First-principles data

crystal & theory & nearest-neighbour Al_ads–Co_surf distance [angstrom] & shortest Al-Al bond length at the adsorbate/surface interface [angstrom] & nearest-neighbour N_ads–Al_surf distance [angstrom] & aluminum–nitrogen bond length in the adsorbate [angstrom] & carbon–nitrogen bond length in the adsorbate [angstrom] & aluminum–chlorine bond length in the adsorbate [angstrom] \\
\hline
Al(N(CH3)2)2Cl(ads) on aluminum/cobalt-terminated CoAl(110) & rev-vdW-DF2 & 2.37 & 2.87 & 2.06 & 1.98 & 1.48 & 2.18 \\